With HSE06@PBE, we obtain for the (010) surface of Cd2SnO4 (space group Pbam) (9.9 Å film) an electron affinity of 5.1 eV.
Calculations on Cd4 Hg1 Se5 (space group Imm2) with r2SCAN yield a formation energy of -0.6 eV/atom.
With RPBE, we obtain for C_N (site 5 of 6) in Al1 Ga1 N2 (space group P3m1) (doped with 16.7% carbon) (remark: doubtful) a net spin moment of the cell of 0.216 μB and a largest spin moment on one atom of 0.065 μB.
With LDA, we obtain for As2 Sb2 Ta5 (space group C2/m) (remark: doubtful: it includes the strain energy of another functional's geometry) a formation energy of -0.4 eV/atom.
With r2SCAN, we obtain for N_i^{0} in Al3 Cu2 (space group P-1) (35 atoms/cell) a density of states within about 0.4 eV of the Fermi level of 0.288 states/eV per atom.
With HSE06, we obtain for Al4 As1 B4 N4 P3 (space group P-6m2) (remark: doubtful: it includes the strain energy of another functional's geometry) an energy of mixing from AlBNAs and AlBNP in the P-6m2 structure of -3.030 meV/atom.
With B3LYP, we obtain for antifluorite dimagnesium germanide (space group Fm-3m) a theoretical widest gap near the Fermi level of 1.279 eV and a theoretical gap between filled and empty levels of 1.279 eV. When Mg2Ge (Fm-3m) is measured, the band gap is 0.57 eV (0 K, indirect).
Calculations on the (010) Ge1 Si1 Zr2 surface (space group P2_1/m) (7.7 Å thin film) with PBE yield a surface energy of 1.6 J/m2.
With PBE, we obtain for CdZnSnGeO6 (space group R3) a mean electron effective mass of 0.21 m_e.
Calculations on a neutral O vacancy in Ge2N2O (space group Cmc21) (30-atom cell) with PBEsol yield a theoretical widest gap near the Fermi level of 2.618 eV and a theoretical gap between filled and empty levels of 2.618 eV.
With PBEsol, we obtain for the (110) europium hexaboride surface (space group Pm-3m) (8.8 Å thin film) a mean distance to the nearest neighbour of 1.847 Å, a distance between the film's outermost nuclei of 7.569 Å and a shortest distance between two atoms of 1.634 Å.
Calculations on the (11-20) yttrium monoaluminate surface (space group R-3c) (5.3 Å thin film) with r2SCAN yield an electron affinity of 2.0 eV.
With LDA, we obtain for Br6 Cs2 Hf1 Ti1 (space group P-3m1) a theoretical band gap of 0.0 eV.
With PBE, we obtain for a neutral S vacancy (next to 3 Al and 1 Cu) in CuAl5S8 (space group F-43m) (28-atom cell) a theoretical widest gap near the Fermi level of 0.815 eV and a theoretical gap between filled and empty levels of 0.815 eV.
With PBE, we obtain for a neutral Bi vacancy (next to 3 Ga and 1 In) in InGa2Bi3 (space group P3m1) (24-atom cell) a mean outward shift of the defect site's first shell of neighbours of -0.772 Å and a largest shift of a host atom of 3.228 Å.
With SevenNet-l3i5 (machine-learned potential), we obtain for the (001) Re1 W2 surface (space group Fmmm) (19.9 Å thin film) a surface energy of 3.2 J/m2.
Calculations on In4Al4P4Sb3As (space group R3m) with PBE (remark: doubtful: the gap is so narrow that the bands may be inverted) yield a mean electron effective mass of 0.05 m_e.
With WC, we obtain for a neutral As-on-In antisite (site 2 of 2) in In4GaAs5 (space group Cm) (30-atom cell) a theoretical gap between filled and empty levels of 0.000 eV.
Calculations on CdMnTe2 (space group P3m1) with PBE+U (remark: not the ground state) yield a net magnetic moment of 1.2 μB/atom.
Calculations on the (111) L12 Ni3Pd surface (space group Pm-3m) (6.3 Å thin film) with PBE yield a surface energy of 1.7 J/m2.
Calculations on the (100) Co1 Fe1 surface (space group Cmmm) (4.2 Å thin film) with PBEsol yield a mean distance to the nearest neighbour of 2.372 Å, a distance between the film's outermost nuclei of 2.698 Å and a shortest distance between two atoms of 2.360 Å.
Calculations on Ga4 Li1 Ru1 (space group P4/mmm) with PBE yield a lattice constant a of 4.412 Å and a lattice constant c of 5.391 Å.
With Stillinger-Weber (force field), we obtain for Hg1 Te6 Zn5 (space group Cm) a shear modulus (Hill average) of 19.64 GPa, a Young's modulus (Hill average) of 52.29 GPa, a Poisson's ratio (Hill average) of 0.332, a longitudinal speed of sound in a polycrystal of 3.566 km/s, a transverse speed of sound in a polycrystal of 1.790 km/s and an elastic Debye temperature of 194.1 K.
With PBE, we obtain for a slab cut parallel to the (110) plane of gallium(III) antimonide (thickness ≈ 9 Å, As substituted for the outermost Sb) a theoretical band gap of 0.6 eV.
Calculations on O_N (site 2 of 2) in Ti4AlN3 MAX phase (doped with 16.7% oxygen) with PBEsol yield a lattice constant a of 2.967 Å, a lattice constant c of 23.36 Å, a mean distance from the doped site to its 6 nearest neighbours of 2.184 Å and a change in volume per atom of 0.573 %.
With HSE06@PBE, we obtain for an isolated sheet of antimony(III) sulfide (space group R-3m) (3L) a theoretical smallest direct gap of 0.723 eV. Experiment gives bulk Sb2S3 (Pnma) a smallest direct gap of 1.72 eV (single crystal, direct, optical absorption).
Calculations on Pb_In in β-indium(II) selenide (substituted fraction x = 1/16) with SevenNet-0+D3(BJ) (machine-learned potential) yield a substitution energy of 0.5 eV.
With PBEsol, we obtain for elemental bismuth (space group Im-3m) a highest zone-centre vibration of the computed cell of 53.18 cm⁻¹.
With rVV10, we obtain for Cl_i^{0} in β-magnesium dichloride (72-atom supercell at +1% (0001) epitaxial strain) a net spin moment of the cell of 1 μB and a largest spin moment on one atom of 0.484 μB.
With r2SCAN, we obtain for Al1 In1 N4 Sc2 (space group Pmmm) a hole mass (harmonic mean over directions) of 0.383 m_e.
Calculations on wurtzite zinc(II) oxide with PBE yield a formation energy of -1.4 eV/atom. When it is measured, the formation enthalpy is -348.3 kJ/mol (zincite, 298 K).
Calculations on Te_I (8-fold site) in I2 Li4 Pb1 Se2 (space group P4/mmm) (substituted fraction x = 1/8) with PBE+D3 (remark: doubtful) yield a net spin moment of the cell of 0.007 μB and a largest spin moment on one atom of 0.001 μB.